Computed values

[r2SCAN+rVV10] Sc1.938Al0.062Te3 in Fddd, random alloy: volume = 29.6 Å³/atom
[DFT-HSE06] GaN, titanium substituting for gallium (Ti_Ga) (remark: further charges may be stable): zero phonon line (hole capture at charge 0) = 2.99 eV, relaxation energy (hole capture at charge 0) = 0.69 eV, mean phonon energy (hole capture at charge 0) = 82 meV, lower bound on the Huang Rhys factor (hole capture at charge 0) = 8.4, classical barrier to nonradiative capture (hole capture at charge 0) = 1.93 eV, emission peak if radiative (hole capture at charge 0) = 2.30 eV
[RPA+ on r2SCAN's orbitals] β-Si3N4, Zr_i diffusion, q=+2, unpaired electrons: 2 (remark: this method missed its lab check): migration barrier (along [0 0 1]) = 0.69 eV
[DFT-r2SCAN] Mo3Pd2N in P4132, neutral Pd vacancy, Pd-rich: defect formation energy = 1.55 eV
[r2SCAN with HSE06 band edges] 4H-Ge in P6_3/mmc, #194, nitrogen on a lattice site (N_Ge), defect at 4f (1/3, 2/3, 0.16), optimal synthesis conditions for its formation: formation energy with Fermi level in mid gap = 3.35 eV
[r2SCAN with HSE06 band edges] cubic BaF2 in Fm-3m, interstitial F, in the growth that favours it most (remark: further charges may be stable): formation energy with Fermi level at valence band top (charge 0) = 1.34 eV, formation energy with Fermi level at valence band top (charge -1) = 3.25 eV
[r2SCAN+rVV10 with HSE06 band edges] cristobalite-like GeSe2 in I-42d, Ge on Se's site (remark: further charges may be stable): zero phonon line (electron capture at charge +2) = 1.53 eV, relaxation energy (electron capture at charge +2) = 0.52 eV, mean phonon energy (electron capture at charge +2) = 17 meV, lower bound on the Huang Rhys factor (electron capture at charge +2) = 31.5, classical barrier to nonradiative capture (electron capture at charge +2) = 0.49 eV, emission peak if radiative (electron capture at charge +2) = 1.01 eV
[r2SCAN+U] 2H-AgFeO2 in P63/mmc, (11-20) surface, ending in half a plane of AgFeO2 over AgFeO2, from the bulk band edges: electron affinity = 3.69 eV
[DFT-HSE06] AlGa7As8 in F-43m, #216, oxygen substituting for arsenic (O_As), reduced coordinates (0.38, 0.38, 0.38), position 16e: zero phonon line (hole capture at charge 0) = 0.77 eV, relaxation energy (hole capture at charge 0) = 0.08 eV, emission peak if radiative (hole capture at charge 0) = 0.69 eV, emission width at 300 K (hole capture at charge 0) = 0.15 eV
[DFT-r2SCAN] (001) Al4NiLa2Ge2 surface in I4/mmm, #139, terminated by La over Ge: outer atoms move out from slab middle (La) = -0.18 Å
[DFT-r2SCAN] (11-20) AuLa3SiS7 surface in P6_3, #173, terminated by La over S, La and 2 S: filled surface states above valence top = 0.52 eV, empty surface states below conduction bottom = 0.34 eV, tensile surface stress averaged over directions = 0.6 N/m
[r2SCAN+rVV10 with HSE06 band edges] In4CdAs4Se in R3m, #160, lithium substituting for cadmium (Li_Cd), at the chemical potential limit most favorable to the defect: formation energy with Fermi level in mid gap = 0.64 eV